[HSE06 hybrid DFT] O vacancy near the o-HfO2(100)/a-SiO2 interface, 4.5 Å from interface 1 on the orthorhombic HfO2 side, site coordinated by 3 Hf (remark: one site in one model; this method missed its lab check): isotropic part of the 177Hf hyperfine tensor at the atom with the largest spin, charge state +1 = 126.1 MHz